First-principles data

At the DFT (PBEsol) level, rhombohedral RbCN [R3m] shows a volume of 21 Å³/atom.